{"compound": "N2SI2", "space_group": "P21/c", "system": "isolated sheet, 1-layer-thick film", "method": "rev-vdW-DF2", "orientationally averaged effective hole mass (harmonic average) [mₑ]": 0.737}
{"compound": "Zr8Ge2C3N3", "space_group": "P-3m1", "system": "neutral C vacancy (site 2 of 2), 48-atom cell", "method": "r²SCAN", "average DOS within approximately ±0.4 eV of the Fermi level [states/eV per atom]": 0.339}
{"compound": "Sc3FeRu2Si3", "space_group": "Amm2", "method": "PET-OMat-S (machine-learned potential)", "ΔEf [eV per atom]": -0.8}
{"compound": "Fe4Pt", "space_group": "I4/m", "system": "(110) surface, 4.6 Å film", "method": "r²SCAN", "vacuum work function [eV]": 3.9}
{"compound": "Be12W", "space_group": "I4/mmm", "system": "neutral vacant Be site (Va_Be) (10-fold site), 52-atom simulation cell", "method": "OFR2", "average DOS within approximately ±0.4 eV of the Fermi level [states/eV per atom]": 0.157}
{"compound": "PtN2", "space_group": "Pa-3", "system": "Zr substituting for Pt, 1 in 8", "method": "HSE", "remark": "doubtful: it includes the strain energy of another functional's geometry", "ΔE_sub [eV]": -2.1}
{"compound": "CaMgGe", "space_group": "P4/nmm", "system": "(001)-oriented surface, thickness t = 14.6 Å", "method": "HSE12s", "ionization potential [eV]": 2.2}
{"compound": "PdTeI2", "space_group": "P21/m", "method": "PBEsol+DMFT", "max. long-lived d moment (PM state) [μB]": 0.015, "maximum short-time (τ = 0) d-shell moment [μB]": 0.713, "quasiparticle mass enhancement": 1.011}